Computed values

TiCoSi (P-62m), (10-10) surface, 20.6 Å film
functional: DFT (LDA)
work function φ: 4.02 eV

pyrite-type OsS2 (001), 11.3 Å film
functional: PW91
computed E_gap: 0.38 eV
measured: bulk OsS2 (Pa-3): optical gap = 2.0 eV (298 K)

MoPO5 (P4/n), neutral P-on-Mo antisite, 28-atom cell
functional: hybrid DFT (HSE06)
remark: doubtful
computed width of the largest electronic gap close to EF: 2.579 eV

MgZn3O4 (P3m1), (11-20) surface, 8.2 Å film
functional: DFT-PBE
ionization potential: 5.86 eV

ZrSnF6 (P2/c, no. 13), freestanding sheet, 2 layers
functional: rev-vdW-DF2
nearest-neighbor distance averaged over all atoms: 2.088 Å
geometric thickness (center to center of the outermost atoms): 9.811 Å
avg. interlayer spacing: 5.255 Å

SiGe2N4 (P2_1/m, no. 11), neutral nitrogen vacancy (site 4 of 4), 28-atom cell
functional: DFT-PBEsol
remark: doubtful: the moment doesn't fit the electron count, so bands are partly filled on this k-mesh
net spin magnetization integrated over the cell: 0.701 μB
largest atomic spin magnetic moment: 0.065 μB

LaEuV2O8 (I-4m2)
functional: PET-OMat-S (machine-learned potential)
compression modulus: 97 GPa

ordered Sb2Se0.5Te2.5 (C2/m, no. 12)
functional: r2SCAN+D3(BJ)
avg. interlayer spacing: 10.25 Å

rock-salt VC (Fm-3m), N substituting for C, 1 in 16
functional: MACE-MPA-0 (machine-learned potential)
ΔE_sub: -1.22 eV

AcN (P6_3mc, no. 186), carbon-for-nitrogen substitution, 1 in 24
functional: DFT (r2SCAN)
density of states within about 0.4 eV of the Fermi energy: 0.191 states/eV per atom

CuFeOSe (P3m1)
functional: DFT-PBE
remark: not the ground state; without LO-TO splitting
top zone-centre optical mode: 393 1/cm

wurtzite ZnO (P63mc), (10-10) surface, 8.5 Å film
functional: DFT (r2SCAN)
remark: doubtful: it includes the strain energy of another functional's geometry
surface energy per unit area: 1.03 J/m²

Al2InScO6 (P-3m1, no. 164)
functional: DFT-PBEsol
hole effective mass (harmonic mean over directions): 1.574 m_e
GH: 97.18 GPa
isotropic Young's modulus in the Voigt–Reuss–Hill (VRH) scheme: 251.2 GPa
elastic constant C11: 311.6 GPa
elastic constant C12: 150.4 GPa

1T-VS2
functional: DFT (LDA)
density of states within about 0.2 eV of the Fermi energy: 0.655 states/eV per atom
mean Fermi velocity ⟨vF⟩: 3.583 10⁵ m/s

Fe6SSe5 (Pm, no. 6), freestanding sheet, 1 layer
functional: rev-vdW-DF2
remark: doubtful
work function φ: 4.66 eV

tetragonal Mn2Sb (P4/nmm)
functional: DFT-PBEsol
remark: not the ground state
density of states within about 0.4 eV of the Fermi energy: 1.078 states/eV per atom
spin polarization near EF: -4.47 %
largest atomic spin magnetic moment: 2.859 μB
measured: ordered moment = 3.9 μB (for Mn, site II, neutron diffraction)

AlGaPSb (R3m, no. 160)
functional: DFT-PBEsol
atomic volume: 24.5 A^3/atom

TiPtSiGe (Pmn21)
functional: PET-OMAD-S (machine-learned potential)
E_f: -0.59 eV per atom

AlBAsSb (11-20) (R3m, no. 160), 7.8 Å film
functional: DFT (LDA)
remark: doubtful: it includes the strain energy of another functional's geometry
surface energy per unit area: 0.38 J/m²

IrNa4O4 (001) (I4/m, no. 87), 9.4 Å film
functional: DFT-PBE
remark: doubtful: it includes the strain energy of another functional's geometry
surface energy per unit area: 0.48 J/m²

ordered Ta0.5Nb0.5Sb (100) (Imm2, no. 44), 3.7 Å film
functional: DFT-PBE
work function φ: 4.80 eV

Co2Fe, thin (0001)-oriented layer, about 12 Å thick ({111} on the underlying cubic axes)
functional: rSCAN
magnetic moment: 2.13 μB per atom

MoZrN2 (11-20) (P-6m2, no. 187), 3.7 Å film
functional: revPBE
density of states within about 0.2 eV of the Fermi energy: 0.658 states/eV per atom

Fe2Co4Ni, (100) film, about 10 Å thick (on the ordered crystal's own axes), with Pt for the outermost Co
functional: DFT-PBEsol
density of states within about 0.2 eV of the Fermi energy: 1.011 states/eV per atom
spin polarization near EF: -53.54 %
largest atomic spin magnetic moment: 2.761 μB